We ran PET-OMat-S (machine-learned potential) on PbSnSe2 [R-3m] and found that its C44 is 38.39 GPa.